Computed values

* planar-constrained hexagonal h-GaN with 8.33% of the cations replaced by Mg and 8.33% by Ti, 0% biaxial strain relative to the wurtzite phase's (0001) plane, one Ga40Mg4Ti4N48 SQS cell: DFT-r2SCAN (remark: not checked against measurements) energy difference from the wurtzite film, E − E_film(wurtzite) 454.3 meV per formula unit
* layered hexagonal (held flat) AlN with Zn on 16.7% of the cation sites and Hf on 16.7% of the cation sites, clamped to the wurtzite phase's (0001) plane at +2% biaxial strain, one quasi-random Al32Zn8Hf8N48 cell: DFT (LDA) (remark: not checked against measurements) energy difference from the wurtzite film, E − E_film(wurtzite) 170.6 meV per formula unit
* layered hexagonal (held flat) GaN with Mg on 16.7% of the cation sites and Zr on 16.7% of the cation sites, clamped to the wurtzite phase's (0001) plane at 0% biaxial strain, one quasi-random Ga32Mg8Zr8N48 cell: r2SCAN+rVV10 (remark: not checked against measurements) energy difference from the wurtzite film, E − E_film(wurtzite) 333.8 meV per formula unit
* planar-constrained hexagonal h-AlN with 8.33% of the cations replaced by Mg and 8.33% by Si, 0% biaxial strain relative to the wurtzite phase's (0001) plane, one Al40Mg4Si4N48 SQS cell: DFT (LDA) (remark: not checked against measurements) energy difference from the wurtzite film, E − E_film(wurtzite) 387.7 meV per formula unit
* layered hexagonal Al0.75Sc0.25N, held flat, with Hf substituted on 6.25% of cation sites and 2.08% of cation sites left vacant for charge compensation, +1% biaxial strain relative to the wurtzite phase's (0001) plane, one Al32Sc12Hf3N48 SQS cell: DFT (LDA) (remark: not checked against measurements) energy difference from the wurtzite film, E − E_film(wurtzite) 101.7 meV per formula unit
* h-BN-like ZnO with 8.33% Be substitution on the cation sublattice, layers constrained to be planar, -3% biaxial strain relative to the wurtzite phase's (0001) plane, one Zn44Be4O48 SQS cell: DFT-r2SCAN (remark: not checked against measurements) energy difference from the wurtzite film, E − E_film(wurtzite) 334.9 meV per formula unit